First-principles data

* NbCu7 in No. 225, under biaxial strain of -1.6% in the (001) plane: PBEsol mean distance to the nearest neighbour 2.558 Å, shortest distance from Cu to its first shell of neighbours 2.558 Å, longest distance from Cu to its first shell of neighbours 2.609 Å
* In3PAs2 in Imm2, +1.6% biaxial strain in the (001) plane, other dimensions held: r2SCAN mean distance to the nearest neighbour 2.616 Å, shortest distance from P to its first shell of neighbours 2.588 Å, longest distance from P to its first shell of neighbours 2.607 Å
* Pb4Sn3Se7 in No. 160, cell parameters taken from Pb4Sn3S7: r2SCAN mean distance to the nearest neighbour 2.944 Å, mean distance from the Se site to its 6 nearest neighbours 2.958 Å
* Mg2Pd6B in Fm-3m, +3% uniaxial strain along [110], other dimensions held: r2SCAN mean distance to the nearest neighbour 2.253 Å, shortest distance from Mg to its first shell of neighbours 2.850 Å, longest distance from Mg to its first shell of neighbours 2.936 Å